Computed values

r2SCAN + SOC gives holes in TiPdSr2O6 (space group I4/m) (remark: The undoped crystal's own electrons and holes change the coefficient by 10 μV/K or more up to 10¹⁸ per cm³ at 600 K and up to 10¹⁹ at 900 K, and the second set's often at heavier doping and lower temperature too. Those values, of which some even have their sign reversed, hang on the gap, and on giving electrons and holes the same relaxation time. r2SCAN usually makes a gap too narrow. HSE06 gives these bands a gap of 2.27 eV) a thermoelectric power at 300 K and a carrier density of 1e+18 cm⁻³ of 735 μV K⁻¹, a thermoelectric power at 300 K and a carrier density of 1e+19 cm⁻³ of 537 μV K⁻¹, a thermoelectric power at 300 K and a carrier density of 1e+20 cm⁻³ of 343 μV K⁻¹ and a thermoelectric power at 300 K and a carrier density of 1e+21 cm⁻³ of 166 μV K⁻¹.
r2SCAN + SOC predicts that electrons in diopside (calcium magnesium metasilicate) (space group C2/c) has a thermoelectric power at 300 K and a carrier density of 1e+18 cm⁻³ of -393 μV K⁻¹, a thermoelectric power at 300 K and a carrier density of 1e+19 cm⁻³ of -203 μV K⁻¹ and a thermoelectric power at 300 K and a carrier density of 1e+20 cm⁻³ of -63 μV K⁻¹.
r2SCAN + SOC predicts that holes in WZnCa2N4 (space group Pmn21) (remark: The holes are so heavy that they may hop rather than move in bands, which the calculation assumes) has a thermoelectric power at 300 K and a carrier density of 1e+18 cm⁻³ of 762 μV K⁻¹, a thermoelectric power at 300 K and a carrier density of 1e+19 cm⁻³ of 564 μV K⁻¹, a thermoelectric power at 300 K and a carrier density of 1e+20 cm⁻³ of 368 μV K⁻¹ and a thermoelectric power at 300 K and a carrier density of 1e+21 cm⁻³ of 187 μV K⁻¹.
r2SCAN + SOC gives electrons in CaTiO3 (space group Imma) a thermoelectric power at 300 K and a carrier density of 1e+18 cm⁻³ of -576 μV K⁻¹, a thermoelectric power at 300 K and a carrier density of 1e+19 cm⁻³ of -380 μV K⁻¹, a thermoelectric power at 300 K and a carrier density of 1e+20 cm⁻³ of -202 μV K⁻¹ and a thermoelectric power at 300 K and a carrier density of 1e+21 cm⁻³ of -88 μV K⁻¹.
r2SCAN + SOC gives holes in Mg3Hg2Se5 (space group I-4m2) (remark: The undoped crystal's own electrons and holes change the coefficient by 10 μV/K or more up to 10¹⁸ per cm³ at 900 K, and the second set's often at heavier doping and lower temperature too. Those values hang on the gap, and on giving electrons and holes the same relaxation time. r2SCAN usually makes a gap too narrow. HSE06 gives these bands a gap of 1.35 eV) a thermoelectric power at 300 K and a carrier density of 1e+18 cm⁻³ of 546 μV K⁻¹, a thermoelectric power at 300 K and a carrier density of 1e+19 cm⁻³ of 352 μV K⁻¹, a thermoelectric power at 300 K and a carrier density of 1e+20 cm⁻³ of 179 μV K⁻¹ and a thermoelectric power at 300 K and a carrier density of 1e+21 cm⁻³ of 43 μV K⁻¹.
r2SCAN + SOC gives holes in sodium tetrathiostannate (space group P-421c) a thermoelectric power at 300 K and a carrier density of 1e+18 cm⁻³ of 606 μV K⁻¹, a thermoelectric power at 300 K and a carrier density of 1e+19 cm⁻³ of 408 μV K⁻¹, a thermoelectric power at 300 K and a carrier density of 1e+20 cm⁻³ of 218 μV K⁻¹ and a thermoelectric power at 300 K and a carrier density of 1e+21 cm⁻³ of 76 μV K⁻¹.
r2SCAN + SOC gives electrons in Ga2SrTe4 (space group Cccm) (remark: The undoped crystal's own electrons and holes change the coefficient by 10 μV/K or more up to 10¹⁸ per cm³ at 600 K and up to 10¹⁹ at 900 K, and the second set's often at heavier doping and lower temperature too. Those values hang on the gap, and on giving electrons and holes the same relaxation time. r2SCAN usually makes a gap too narrow. HSE06 gives these bands a gap of 0.85 eV) a thermoelectric power at 300 K and a carrier density of 1e+18 cm⁻³ of -312 μV K⁻¹, a thermoelectric power at 300 K and a carrier density of 1e+19 cm⁻³ of -135 μV K⁻¹ and a thermoelectric power at 300 K and a carrier density of 1e+20 cm⁻³ of -35 μV K⁻¹.
r2SCAN + SOC predicts that holes in stannite copper zinc germanium selenide (space group I-42m) (remark: The undoped crystal's own electrons and holes change the coefficient by 10 μV/K or more up to 10¹⁹ per cm³ at 300 K, up to 10²⁰ at 600 K and up to 10²⁰ at 900 K, and the second set's often at heavier doping and lower temperature too. Those values, of which some even have their sign reversed, hang on the gap, and on giving electrons and holes the same relaxation time. r2SCAN usually makes a gap too narrow. HSE06 gives these bands a gap of 0.73 eV) has a thermoelectric power at 300 K and a carrier density of 1e+18 cm⁻³ of 2 μV K⁻¹, a thermoelectric power at 300 K and a carrier density of 1e+19 cm⁻³ of 281 μV K⁻¹, a thermoelectric power at 300 K and a carrier density of 1e+20 cm⁻³ of 151 μV K⁻¹ and a thermoelectric power at 300 K and a carrier density of 1e+21 cm⁻³ of 58 μV K⁻¹.
HSE06 + SOC gives electrons in Bi2Ir (space group P21/c) a thermoelectric power at 300 K and a carrier density of 1e+18 cm⁻³ of -68 μV K⁻¹, a thermoelectric power at 300 K and a carrier density of 1e+19 cm⁻³ of -128 μV K⁻¹, a thermoelectric power at 300 K and a carrier density of 1e+20 cm⁻³ of -78 μV K⁻¹ and a thermoelectric power at 300 K and a carrier density of 1e+21 cm⁻³ of -46 μV K⁻¹.
r2SCAN + SOC gives holes in Ti7ZrBa8O24 (space group I4mm) a thermoelectric power at 300 K and a carrier density of 1e+18 cm⁻³ of 641 μV K⁻¹, a thermoelectric power at 300 K and a carrier density of 1e+19 cm⁻³ of 443 μV K⁻¹, a thermoelectric power at 300 K and a carrier density of 1e+20 cm⁻³ of 249 μV K⁻¹ and a thermoelectric power at 300 K and a carrier density of 1e+21 cm⁻³ of 81 μV K⁻¹.
HSE06 + SOC predicts that electrons in Ga2Mg2Se5 (space group P-3m1) has a thermoelectric power at 300 K and a carrier density of 1e+18 cm⁻³ of -261 μV K⁻¹, a thermoelectric power at 300 K and a carrier density of 1e+19 cm⁻³ of -100 μV K⁻¹ and a thermoelectric power at 300 K and a carrier density of 1e+20 cm⁻³ of -25 μV K⁻¹.
r2SCAN + SOC predicts that holes in Ga2LiKCs4F12 (space group R-3m) (remark: The holes are so heavy that they may hop rather than move in bands, which the calculation assumes) has a thermoelectric power at 300 K and a carrier density of 1e+18 cm⁻³ of 811 μV K⁻¹, a thermoelectric power at 300 K and a carrier density of 1e+19 cm⁻³ of 612 μV K⁻¹, a thermoelectric power at 300 K and a carrier density of 1e+20 cm⁻³ of 414 μV K⁻¹ and a thermoelectric power at 300 K and a carrier density of 1e+21 cm⁻³ of 217 μV K⁻¹.